When RuH(PF3)3* → RuH(PF3)2* + PF3* on Ru(0001) is calculated with harmonic transition-state theory on RPBE//rev-vdW-DF2 (remark: a bond is so stretched that an adsorbate may be little more than its pieces; a ligand is bound by another atom than usual; an earlier saddle may be higher), the base-10 logarithm of the per-site reverse rate constant in s⁻¹ at 300 °C and unit coverages is 5.1.
We ran harmonic transition-state theory on r2SCAN+rVV10//rev-vdW-DF2 on the reaction Mo((CH3)3CN)(N(CH3)2)2* → Mo(N(CH3)2)2* + (CH3)3CN* on Mo(111) (remark: the same calculation in rev-vdW-DF2 missed its lab check on barriers; a lower minimum than the products' lies just after the saddle) and found that its base-10 logarithm of the per-site reverse rate constant in s⁻¹ at 300 °C and unit coverages is 5.3.
We ran harmonic transition-state theory on RPBE//rev-vdW-DF2 on SiCl(CH3)3(ads) → Si(CH3)3(ads) + Cl(ads) on the Cu(111) surface and found that its base-10 logarithm of the per-site reverse rate constant in s⁻¹ at 300 °C and unit coverages is 3.8 and its common logarithm of the reaction probability per molecule striking the surface from the gas at 300 °C is -18.9.
We ran harmonic transition-state theory on rev-vdW-DF2 on the reaction Ti(N(CH3)2)2Cl* + AlH(CH3)2Cl* → TiH(N(CH3)2)2Cl* + Al(CH3)2Cl* on Al-terminated γ-TiAl(110) (remark: this method missed its lab check on barriers; the barrier may be far too high, as the path may not begin at the reactant's lowest pose) and found that its base-10 logarithm of the per-site reverse rate constant in s⁻¹ at 300 °C and unit coverages is 1.3.
When the reaction TaH3(cyclo[CCHCHCHCH])(Cp)* → TaH3(Cp)* + cyclo[CCHCHCHCH]* on Si-terminated TaSi2(10-12) is calculated with harmonic transition-state theory on r2SCAN+rVV10//rev-vdW-DF2 (remark: the same calculation in rev-vdW-DF2 missed its lab check on barriers; the surface itself rearranges; the barrier may be too low, as DFT didn't follow the whole path), the base-10 logarithm of the per-site reverse rate constant in s⁻¹ at 300 °C and unit coverages is 0.0.
When the reaction Si2H6* → 2 SiH3* on Si-terminated C54-TiSi2(111) precovered with 4.4 CH3CH(CH3)O per nm² (1.36 nm² cell) is calculated with harmonic transition-state theory on optB88-vdW//rev-vdW-DF2 (remark: the same calculation in rev-vdW-DF2 missed its lab check on clean surfaces' barriers; the surface itself rearranges; an adsorbed state may be short-lived; the layer has a lower arrangement that the search missed; counts from the reactant's rearranged layer; the top may be too high, as its layer is in a higher form than the reactant's; the search may have missed a lower arrangement of the layer; only an estimate, as no saddle converged), the base-10 logarithm of the per-site reverse rate constant in s⁻¹ at 300 °C and unit coverages is 7.0.
We ran harmonic transition-state theory on r2SCAN+rVV10//rev-vdW-DF2 on the dissociation of MoF6* into MoF5* and F* on the Si-terminated (112) surface of tetragonal MoSi2 precovered with 9.7 F atoms/nm² (periodic surface cell of 1.24 square nanometres) (remark: the same calculation in rev-vdW-DF2 missed its lab check on clean surfaces' barriers; the surface itself rearranges; the layer rearranges into a higher form than its reference, and a lower one may exist; an adsorbed state may be short-lived; it may split as it lands; the barrier may be too high, as the path starts above the reactants' lowest state; may include a further rebuilding of the surface) and found that its base-10 logarithm of the per-site reverse rate constant in s⁻¹ at 300 °C and unit coverages is 10.4.
We ran harmonic transition-state theory on r2SCAN+rVV10//rev-vdW-DF2 on I abstraction from adsorbed SiI3OC(CH3)(CHC(CH3)(O)), giving SiI2OC(CH3)(CHC(CH3)(O))* + I*, on Co/Si-terminated CoSi(100) (remark: the same calculation in rev-vdW-DF2 missed its lab check on barriers; an adsorbate has partly split; the slab's lower magnetic state isn't used) and found that its base-10 logarithm of the per-site reverse rate constant in s⁻¹ at 300 °C and unit coverages is -5.6.
We ran harmonic transition-state theory on optB88-vdW//rev-vdW-DF2 on the reaction Rh(MeCp)(chd)* → Rh(cyclo[C(CH2)CHCHCHCH])(chd)* + H* on Rh(211) (chd: 1,3-cyclohexadiene) (remark: the same calculation in rev-vdW-DF2 missed its lab check on barriers; a bond is so stretched that an adsorbate may be little more than its pieces) and found that its base-10 logarithm of the per-site reverse rate constant in s⁻¹ at 300 °C and unit coverages is -5.4.
When Al(iPr-amd)Cl2* dissociation on Al/Co-terminated CoAl(110) (forming AlCl2* + iPr-amd*) (iPr-amd: N,N'-diisopropylacetamidinate) is calculated with harmonic transition-state theory on RPBE//rev-vdW-DF2, the base-10 logarithm of the per-site reverse rate constant in s⁻¹ at 300 °C and unit coverages is 11.5 and the common logarithm of the reaction probability per molecule striking the surface from the gas at 300 °C is -17.2.
When the reaction Mo(NH2)I* → Mo(NH2)* + I* on Mo/N-terminated β-Mo2N(001) is calculated with harmonic transition-state theory on RPBE//rev-vdW-DF2, the base-10 logarithm of the per-site reverse rate constant in s⁻¹ at 300 °C and unit coverages is 12.3.
When Rh(CH3CH(CH2)CH3)F5(ad) → RhF5(ad) + CH3CH(CH2)CH3(ad) on RhAl(110) (Al/Rh termination) is calculated with harmonic transition-state theory on r2SCAN+rVV10//rev-vdW-DF2 (remark: the same calculation in rev-vdW-DF2 missed its lab check on barriers; only an estimate, as no saddle converged; a reactant or product has no intact minimum), the base-10 logarithm of the per-site reverse rate constant in s⁻¹ at 300 °C and unit coverages is -6.5.